Calculated properties

With scalar-relativistic r²SCAN, we obtain for a two-atom system of uncharged Be and Os in free space (lowest electronic state found, relative to the separated-atom limit) (remark: not checked against measurements) an interaction potential at an internuclear distance of 0.45 Å of 661.3 eV, an interaction potential at an internuclear distance of 0.5 Å of 481.7 eV and an interaction potential at an internuclear distance of 0.6 Å of 269.9 eV.
With scalar-relativistic PBE0, we obtain for an isolated pair of neutral O and Ru atoms (lowest electronic state found, relative to the separate atoms) (remark: not checked against measurements) an interaction potential at an internuclear distance of 1 Å of 32.56 eV, an interaction potential at an internuclear distance of 1.1 Å of 16.24 eV, an interaction potential at an internuclear distance of 1.2 Å of 6.741 eV, an interaction potential at an internuclear distance of 1.3 Å of 1.367 eV, an interaction potential at an internuclear distance of 1.4 Å of -1.868 eV and an interaction potential at an internuclear distance of 1.5 Å of -3.588 eV.
Calculations on a two-atom system of uncharged Be and Ar in free space (lowest electronic state found, relative to the separated-atom limit) with scalar-relativistic r²SCAN (remark: not checked against measurements) yield an interaction potential at an internuclear distance of 0.07 Å of 9332.3 eV, an interaction potential at an internuclear distance of 0.1 Å of 5549.2 eV, an interaction potential at an internuclear distance of 0.125 Å of 3916.4 eV, an interaction potential at an internuclear distance of 0.15 Å of 2911.9 eV, an interaction potential at an internuclear distance of 0.2 Å of 1785.5 eV and an interaction potential at an internuclear distance of 0.25 Å of 1180.7 eV.
With scalar-relativistic PBE0, we obtain for a two-atom system of uncharged C and Rb in free space (lowest electronic state found, relative to the separated-atom limit) (remark: not checked against measurements) an interaction potential at an internuclear distance of 0.125 Å of 10425.7 eV, an interaction potential at an internuclear distance of 0.15 Å of 7515.2 eV, an interaction potential at an internuclear distance of 0.2 Å of 4341.3 eV, an interaction potential at an internuclear distance of 0.25 Å of 2801.2 eV, an interaction potential at an internuclear distance of 0.3 Å of 1913.3 eV and an interaction potential at an internuclear distance of 0.35 Å of 1322.0 eV.
Calculations on a two-atom system of uncharged Mg and K in free space (lowest electronic state found, relative to the separated-atom limit) with scalar-relativistic LDA (remark: not checked against measurements) yield an interaction potential at an internuclear distance of 2.6 Å of 0.708 eV, an interaction potential at an internuclear distance of 2.8 Å of 0.299 eV, an interaction potential at an internuclear distance of 3 Å of 0.039 eV, an interaction potential at an internuclear distance of 3.25 Å of -0.140 eV and an interaction potential at an internuclear distance of 3.5 Å of -0.218 eV.
Calculations on a two-atom system of uncharged B and Al in free space (lowest electronic state found, relative to the separated-atom limit) with scalar-relativistic CCSD(T) (remark: not checked against measurements) yield an interaction potential at an internuclear distance of 0.3 Å of 748.0 eV, an interaction potential at an internuclear distance of 0.35 Å of 533.4 eV, an interaction potential at an internuclear distance of 0.4 Å of 385.4 eV, an interaction potential at an internuclear distance of 0.45 Å of 282.3 eV, an interaction potential at an internuclear distance of 0.5 Å of 210.1 eV and an interaction potential at an internuclear distance of 0.6 Å of 122.2 eV.
Calculations on a two-atom system of uncharged Lu and Bi in free space (lowest electronic state found, relative to the separated-atom limit) with scalar-relativistic Hartree-Fock (remark: not checked against measurements) yield an interaction potential at an internuclear distance of 1 Å of 345.0 eV and an interaction potential at an internuclear distance of 1.1 Å of 224.9 eV.
With scalar-relativistic MP2, we obtain for an isolated pair of neutral Ar and Sb atoms (lowest electronic state found, relative to the separate atoms) (remark: not checked against measurements) an interaction potential at an internuclear distance of 1.5 Å of 25.63 eV, an interaction potential at an internuclear distance of 1.6 Å of 17.82 eV, an interaction potential at an internuclear distance of 1.8 Å of 8.952 eV, an interaction potential at an internuclear distance of 2 Å of 4.902 eV, an interaction potential at an internuclear distance of 2.2 Å of 3.061 eV and an interaction potential at an internuclear distance of 2.4 Å of 2.100 eV.